DFT results

Crystal & Space group & System & Functional & Remark & net magnetic moment of the vacancy supercell relative to the pristine supercell [μB] \\
\hline
barium ruthenium oxide (BaRu$_{3}$O$_{9}$) & P2$_{1}$/m & V$_{O}^{0}$ defect & r2SCAN & - & 0.00 \\
iron titanium oxide (FeTiO$_{3}$) & Cc & V$_{O}^{0}$ defect & r2SCAN+U & - & 0.00 \\
Ba2NiWO6 & Fm-3m & neutral O vacancy & r2SCAN+U & - & 0.00 \\
cubic SrHfO$_{3}$ & - & V$_{O}^{0}$ defect & r2SCAN & - & 0.00 \\
CaPtCd intermetallic & Pnma & V$_{Ca}^{0}$ defect & r2SCAN & - & 0.00 \\
chromium vanadium selenide (CrVSe$_{3}$) & P2$_{1}$/m & Vac$_{Se}^{0}$ defect & r2SCAN+rVV10 & - & 2 \\
ScPd2Ga & Fm-3m & neutral Pd vacancy & r2SCAN & - & 0.00 \\
ilmenite MgSnO$_{3}$ & - & V$_{O}^{0}$ defect & r2SCAN & - & 0.00 \\
La3B2N4 & Immm & neutral N vacancy & r2SCAN & - & 0.00 \\
titanium aluminum nitride (Ti$_{3}$AlN) & Pm$\bar{3}$m & V$_{N}^{0}$ defect & r2SCAN & - & 0.00 \\
scandium indium sulfide (ScIn$_{3}$S$_{6}$) & I4$_{1}$/amd & V$_{S}^{0}$ defect & r2SCAN & - & 0.00 \\
yttrium magnesium chromium sulfide (Y$_{3}$Mg$_{2}$CrS$_{8}$) & R$\bar{3}$m & V$_{Cr}^{0}$ defect & r2SCAN & - & 2 \\
yttrium hafnium nitride (Y$_{4}$HfN$_{5}$) & I4/m & V$_{N}^{0}$ defect & r2SCAN & - & 0.00 \\
barium zirconium sulfide (Ba$_{2}$Zr$_{3}$S$_{8}$) & C2/m & V$_{S}^{0}$ defect & r2SCAN & - & 1.85 \\
Zn$_{2}$SiO$_{4}$ & R$\bar{3}$ & V$_{Si}^{0}$ defect & r2SCAN & - & 0.00 \\
copper gallium sulfide (Cu$_{2}$GaS$_{3}$) & Cc & V$_{Cu}^{0}$ defect & r2SCAN+rVV10 & - & 0.00 \\
double perovskite Gd$_{2}$MgIrO$_{6}$ & - & V$_{O}^{0}$ defect & r2SCAN & - & 0.00 \\
SnVO4 & Cmmm & neutral V vacancy & r2SCAN+U & - & -5 \\
ZrSeS & P2$_{1}$/m & V$_{Zr}^{0}$ defect & r2SCAN+rVV10 & - & 0.00 \\
TmRuSi & Pnma & neutral Tm vacancy & r2SCAN & 4f moments left out & 0.00 \\
calcium lead titanium oxide (CaPbTi$_{2}$O$_{6}$) & Amm2 & V$_{O}^{0}$ defect & r2SCAN+U & - & 0.00 \\
calcium gold antimonide (Ca$_{2}$Au$_{6}$Sb) & P$\bar{3}$ & V$_{Ca}^{0}$ defect & r2SCAN & - & 0.00 \\
strontium iridium oxide (Sr$_{4}$Ir$_{6}$O$_{19}$) & I23 & V$_{O}^{0}$ defect & r2SCAN & - & 2.91 \\
CdInAsS & R3m & neutral Cd vacancy & r2SCAN+rVV10 & - & 0.00 \\